DFT results

Calculations on an O atom (bonded to 1 In, 1 Ga and 2 Zn; 2.78 Å from the defect) at an O vacancy (charge +2; the missing O was bonded to 3 Ga; nearest metals Ga at 2.0 Å, Ga at 2.1 Å, Ga at 2.2 Å, Zn at 2.7 Å and Zn at 3.1 Å) in amorphous In-Ga-Zn-O (In:Ga:Zn = 1:2:1) with DFT (r2SCAN) (remark: not checked against measurements; a learned potential made the glass; without the cell's charged background, about 0.2 eV higher per unit of positive charge; with the core hole its sign may differ) yield an O 1s binding energy shift in the initial-state approximation, relative to the O mean in the pristine film of 0.36 eV and an initial-state O 1s core-level binding energy shift relative to the same atom in the defect-free structure of 0.24 eV. Calculations on the gas-phase reaction Al(N(CH3)2)2(CH3O) → Al(N(CH3)2)(CH3N)(CH3O) + CH3 with r2SCAN+rVV10//PBE0-D3(BJ) (remark: not checked against measurements) yield a 298 K enthalpy of reaction of 328.7 kJ/mol. Calculations on the dissociation AlH(Me-amd)* → AlH* + Me-amd* on the Al/Ni-terminated NiAl(110) surface (Me-amd: N,N'-dimethylacetamidinate) with rev-vdW-DF2 (remark: the saddle has no imaginary mode on a rigid slab) yield an aluminum-nitrogen distance in the activated complex (bond being broken) of 2.43 angstrom, a Bader charge on the adsorbate in the transition state (net) of -0.39 e and a ZPE(TS) − ZPE(reactant state) of -0.03 eV. Calculations on Na adatom on a freestanding 2H-MoS2 monolayer with r2SCAN+rVV10 (remark: a shallow level, mostly set by the cell's size; depends on the cell's size; such values missed their lab check) yield a (1+/0) donor level above the valence band of 1.39 eV, a (1+/0) donor level below the conduction band of 0.38 eV and a defect level ε(+1/0) with respect to the vacuum level of -4.77 eV.